Computed values

compound & space group & case & method & remark & result \\
\hline
AgSO4 (silver(II) sulfate) & P-1 & neutral native O interstitial (O_i), vs. pure elements, 36 atoms/cell & HSE06 hybrid DFT & doubtful: it includes the strain energy of another functional's geometry & defect formation energy 1.65 eV \\
AuCu2SbS4 & I-42m & Cd at the Au position (Cd_Au), 1-in-4 replacement & HSE06 hybrid DFT & doubtful: it includes the strain energy of another functional's geometry & substitution energy -0.86 eV \\
intermetallic Rh3In & P6_3/mmc & - & PBEsol+DMFT & - & largest lasting moment of a d shell in the paramagnet 0.086 μB; largest instantaneous moment of a d shell 1.250 μB; mass enhancement of the quasiparticles 1.212 \\
Ba4Ru4AsP3 & I4mm & - & r2SCAN meta-GGA & - & density 5.565 g/cm³; mean distance to the nearest neighbour 2.669 Å; lattice constant a 5.786 Å; lattice constant c 19.99 Å; mean distance from P to its 4 nearest neighbours 2.330 Å; mean distance from As to its 4 nearest neighbours 2.440 Å \\
intermetallic RhPt2Al3 & - & slab cut parallel to the (110) plane, about 8 Å thick, with ruthenium in place of the outermost aluminum & r2SCAN meta-GGA & doubtful & work function 4.85 eV \\
lithium strontium selenide (Li2SrSe2) & P-3m1 & (11-20) face, 6.4-Å-thick slab & MACE-MPA-0 (machine-learned potential) & - & surface energy 0.56 J/m² \\
Ta2Mo & C2/m & Fe substituting for Mo, 1 in 12 & r2SCAN meta-GGA & - & lattice constant a 9.799 Å; lattice constant b 4.529 Å; lattice constant c 5.568 Å; mean distance from the doped site to its 8 nearest neighbours 2.740 Å; change in volume per atom -0.885 % \\
potassium gadolinium sulfide (KGdS2) & R-3m & - & HSE06 hybrid DFT & - & largest spin moment on one atom 6.863 μB \\